Task: estimate the r²SCAN result for BaKSb [P4/nmm, no. 129].
Answer: onset of strong absorption (10 per μm) 2.146 eV, reflectance at 589 nm 29.78 %, refractive index at 589 nm 3.347, extinction coefficient at 589 nm 0.412, refractive index at 193 nm 0.928 and extinction coefficient at 193 nm 1.227

Task: estimate the r²SCAN result for HgSrF4 [P4/mmm, no. 123] (with the lattice vectors of CaHgF4).
Answer: onset of strong absorption (10 per μm) 4.933 eV, reflectance at 589 nm 6.030 %, refractive index at 589 nm 1.651, extinction coefficient at 589 nm 0.000, refractive index at 193 nm 1.693 and extinction coefficient at 193 nm 0.309